Simulation summary

* MoRuN2 (P6_3/mmc, No. 194), neutral point defect v(Mo), periodic cell with 32 atoms: DFT-LDA DOS near EF (about ±0.4 eV) 0.697 states/eV per atom
* Zr2GeSi3N8 (Pm, No. 6): DFT (PBE) density 4.195 g/cm3, average nearest-neighbor distance ⟨dNN⟩ 1.818 angstrom, unit cell dimension a 7.838 angstrom, lattice parameter b 3.126 angstrom, lattice constant c 7.962 angstrom, lattice angle β of the conventional cell 113.7 deg
* Ge2S3Se (P1): DFT (r2SCAN) ε(0) 8.3
* SnGe3Te4 (Cm, No. 8), neutral point defect v(Te) (site 1 of 3), 24-atom simulation cell, with respect to the elemental phases: PET-MAD-S 1.6 (machine-learned potential) E_form 1.76 eV
* LaCoSi (P4/nmm, No. 129), neutral point defect H(i), periodic cell with 24 atoms: DFT (PBEsol) maximum host-atom displacement 0.051 angstrom
* NaPt2Se3 (P6_3mc, No. 186), neutral point defect v(Pt) (4-fold site), 24-atom simulation cell, with respect to the elemental phases: DFT (PBE) (remark: doubtful: it includes the strain energy of another functional's geometry) E_form 1.57 eV
* CaZrBi2 (R-3m): DFT (PBE) DOS near EF (about ±0.2 eV) 0.279 states/eV per atom, mean Fermi speed 5.475 10⁵ m/s
* LuScSiGeO7 (P1): DFT (r2SCAN) theoretical E_gap 5.13 eV
* Fe6SnBi (P-6m2, No. 187): PET-OMat-S (machine-learned potential) atomic volume 14.7 Å^3/atom
* In6SbAs4P (Cm, No. 8), neutral point defect Sb(In) (site 4 of 4), periodic cell with 36 atoms: DFT (r2SCAN) theoretical energy separation between the highest filled and lowest empty states 0.000 eV
* AlF3 (Pm-3m), neutral Al vacancy, 32-atom cell, Al-rich: DFT-LDA E_form 18.52 eV
* krutaite (CuSe2), (110) slab, 8.7 Å thin film: DFT (PBE) average nearest-neighbor distance ⟨dNN⟩ 2.412 angstrom, film thickness t from the outermost nuclear positions 8.594 angstrom, minimum nearest-neighbour distance 2.367 angstrom